First-principles data

Crystal  Symmetry  Case  Functional  Electron work function [eV]
(100) tetragonal Pt<sub>4</sub>Cu<sub>5</sub> surface  #139  d<sub>slab</sub> = 15.8 Å  GGA-PBEsol  4.91
(101) tetragonal Nb<sub>5</sub>Mo<sub>4</sub>Cu surface  #123  d<sub>slab</sub> = 9.4 Å  r2SCAN+SOC  3.57